Simulation summary

With DFT-HSE06, we obtain for Te substituting for O in rutile GeO2 (P42/mnm) (1 in 32) a lattice parameter a of 4.546 Å, a c-axis lattice parameter of 2.893 Å, an average distance from the dopant site to its 3 nearest neighbors of 2.426 Å and a volume change per atom of 7.484 %. Calculations on monoclinic Ga₂Te₄Se (No. 12) with DD-RSH-CAM yield a theoretical band gap of 0.88 eV.